Calculated properties

Compound	Space group	Method	Remark	Result
Al2InP2As	No. 156	PET-MAD-S 1.6 (machine-learned potential)	-	shear modulus (Hill average) 37.05 GPa; Young's modulus (Hill average) 94.55 GPa; elastic constant C11 124.3 GPa; elastic constant C12 45.03 GPa; elastic constant C13 38.03 GPa; elastic constant C33 142.8 GPa
Al5As2Sb3	R3m	MACE-MPA-0 (machine-learned potential)	-	shear modulus (Hill average) 26.75 GPa; Young's modulus (Hill average) 69.58 GPa; elastic constant C11 97.66 GPa; elastic constant C12 38.16 GPa; elastic constant C13 35.98 GPa; elastic constant C33 108.2 GPa
CuSr2	No. 139	SevenNet-l3i5 (machine-learned potential)	-	shear modulus (Hill average) 13.02 GPa; Young's modulus (Hill average) 32.55 GPa; elastic constant C11 46.20 GPa; elastic constant C12 3.12 GPa; elastic constant C13 12.07 GPa; elastic constant C33 50.05 GPa
VNiSi	C2/m	SevenNet-0 (machine-learned potential)	doubtful: it relaxed to a cell whose proportions differ from the given one's by over 8%	shear modulus (Hill average) 44.92 GPa; Young's modulus (Hill average) 123.0 GPa; Poisson's ratio (Hill average) 0.369; longitudinal speed of sound in a polycrystal 5.885 km/s; transverse speed of sound in a polycrystal 2.680 km/s; elastic Debye temperature 390.8 K